Computed values

P2SeS4 [I-4] was studied in DFT-r2SCAN, where its density equals 2.48 g/cm³, its energy above competing phases equals 53 meV/atom and its cohesive energy equals 3.16 eV/atom. Ta3O4N [P-6c2] was studied in DFT-r2SCAN, where its volume equals 11.9 Å³/atom. LaTi4Pd2 [P4/nmm] was studied in DFT-r2SCAN, where its volume equals 19.8 Å³/atom. Within r2SCAN+U, Ni<sub>3</sub>VO<sub>5</sub> [P-1, triclinic] is found to have an energy of formation of -1.63 eV/atom. Within r2SCAN+U, Mn<sub>2</sub>Os<sub>2</sub>O<sub>7</sub> [I4<sub>1</sub>22, tetragonal] is found to have a net moment per magnetic atom with spins free to turn of 0.00 μB. Within DFT-r2SCAN, BiInO<sub>3</sub> [C2/c, monoclinic] is found to have a density of 8.43 g/cm³, an energy above competing phases of 30 meV/atom and a cohesive energy of 4.18 eV/atom. Within DFT-r2SCAN, TlTi2O2 [I4/mmm] is found to have a net moment of 0.00 μB/atom. Within r2SCAN+rVV10, Ge2S3F2 [C2221] is found to have a density of 3.27 g/cm³, an energy above competing phases of 13 meV/atom and a cohesive energy of 3.90 eV/atom.